First-principles data

1. HfSiO$_{4}$ (I4$_{1}$/amd, No. 141), nearest-neighbor P$_\text{Si}$–La$_\text{Hf}$ pair, C2v-symmetric defect, net charge 0: RPBE at r2SCAN's lattice mean distance from P to 4 O neighbours (for the defect's P) 1.543 Å